Calculated properties

Crystal  Space group  System  Functional  Result
Fe1 P1 Te1  No. 14  -  revTPSS  theoretical band gap 0.91 eV
Al1 Cu4 In1 S6  No. 8  +1% axial strain in the [001] direction  r2SCAN meta-GGA  volume 19.0 A^3/atom
Ba2ZnTeO6  R-3m  -  r2SCAN meta-GGA  E_form -2.26 eV/atom
Be1 N2 Si1  No. 156  -  GGA-PBEsol  energy relative to the ordered Pna21 structure 167.7 meV per atom
Cu2 Ga1 Mn1  No. 216  -  GGA-PBEsol  wavenumber of the lowest-lying optical phonon at the Brillouin zone centre (negative if imaginary) 167.9 cm-1
Co4NiCu3  R-3m  -  r2SCAN meta-GGA  net magnetic moment μ 0.96 μB/atom
Mn4FePtNi4  P4/m  -  DFT-LDA  net magnetic moment μ 1.93 μB/atom
Mg3 Nb2 O8  No. 12  -2% axial strain in the [100] direction  r2SCAN meta-GGA  volume 11.7 A^3/atom
Ni6ZnPb  P-6m2  -  v2-sregTM  net magnetic moment μ 0.18 μB/atom
Co1 Ga6 La1  No. 123  -  HSE06 hybrid DFT  wavenumber of the lowest-lying optical phonon at the Brillouin zone centre (negative if imaginary) 71.29 cm-1
Se2 Te2 Ti1 Zr1  No. 156  external pressure of 4.5 GPa  r²SCAN+D3(BJ)  theoretical band gap 0.00 eV
C2 Mo1 N2 Nb3  No. 156  -  GGA-PBEsol  theoretical band gap 0.00 eV
Ba2 Cu1 O3  No. 71  +1.2% biaxial strain parallel to (001)  DFT-LDA  volume 16.5 A^3/atom
Hg3 S2 Se2 Zn1  No. 156  -  Stillinger-Weber (force field)  wavenumber of the lowest-lying optical phonon at the Brillouin zone centre (negative if imaginary) 35.13 cm-1
O4 Sn1 Sr2  No. 138  +2.4% biaxial strain parallel to (001)  GGA-PBEsol  electron band mass 0.40 m_0
Ba2ZnUO6  Fm-3m  -  M08-HX  theoretical lowest direct bandgap 7.415 eV
Ge3 Ni5 Pt3 Si5  No. 8  -  HISS  theoretical band gap 0.00 eV
Bi1 Nb4 Pb4 Sb3  No. 107  -  r2SCAN meta-GGA  E_form 0.17 eV/atom
Ag1 Cu5 Ni2  No. 12  +3% axial strain in the [001] direction  HSE03  mean density of states in a window of roughly ±0.2 eV centred on EF 0.265 states/eV per atom; spin polarization near the Fermi level -15.22 %; largest on-site spin moment 0.881 μB
B1 Ni2  No. 140  +0.5% axial strain in the [001] direction  r2SCAN meta-GGA  average lateral strain -0.137 %
As2 Eu1 La1 Pd2  No. 164  -  PET-OMat-S (machine-learned potential)  K0 78 GPa
Ga2Au2Sn  P3m1  -  PET-MAD-S 1.6 (machine-learned potential)  volume 21.3 A^3/atom
Ge1 Nb1 Ru1  No. 187  -  r2SCAN meta-GGA  single-crystal elastic constant C13 98.10 GPa; single-crystal elastic constant C33 384.8 GPa; single-crystal elastic constant C44 67.23 GPa; Poisson's ratio νH in the Hill approximation 0.321; aggregate compressional wave velocity VP 5.978 km s⁻¹; polycrystalline shear wave velocity 3.067 km s⁻¹
Cr1 In1 Pt2  No. 123  +2.4% biaxial strain parallel to (001)  WC  net magnetic moment μ 0.00 μB/atom